We ran r2SCAN on Mo3Gd2O12 (space group P-42_1m) and found that its E_hull is 10 meV atom⁻¹, its cohesive energy per atom is 6.16 eV atom⁻¹ and its ρ_calc is 4.47 g/cm^3. Experimentally, Mo3Gd2O12 (phase not stated) has a density of 4.6 g/cm³.
We ran r2SCAN with HSE06 band edges on O at the S position in PtS (space group P4_2/mmc) (in the growth environment that most promotes this defect) and found that its defect formation energy with EF halfway between the VBM and CBM is 0.77 eV.